DFT results

Q: What does HISS give for the (0001) face of UPt3 in P63/mmc, No. 194 (7.4 Å thick)?
A: The N(E) within ~0.2 eV of EF is 0.105 states/eV per atom, the spin polarization ratio near the Fermi energy is -1.36 % and the largest local magnetic moment (spin contribution) is 1.933 μB.